Simulation summary

Formula  Space group  System  Theory  Average DOS within approximately ±0.4 eV of the Fermi level [states/eV per atom]  Strain energy Es [meV atom⁻¹]  avg. in-plane stress (+ = tension) [GPa]
Al2Sc5P7  C2/m, #12  +2% biaxial strain in the (010) plane  DFT-PBEsol  0.173  9.951  4.395